DFT results

At the r2SCAN meta-GGA level, Au4 Pd3 Y2 (No. 12) shows a spectral reflectance R(λ) at 450 nm of 46 %, a spectral reflectance R(λ) at 550 nm of 47 %, a spectral reflectance R(λ) at 633 nm of 47 % and a spectral reflectance R(λ) at 650 nm of 47 %.

At the r2SCAN meta-GGA level, Au1 Cu4 Sb1 (No. 216) shows a spectral reflectance R(λ) at 450 nm of 57 %, a spectral reflectance R(λ) at 550 nm of 67 %, a spectral reflectance R(λ) at 633 nm of 73 % and a spectral reflectance R(λ) at 650 nm of 74 %.